monoclinic C16H21BrO [P2_1, No. 4]
functional: r²SCAN+rVV10
electrons per atom (filled shells, Br 4p): 5.0
band centre from the valence band top (filled shells, Br 4p): -2.85 eV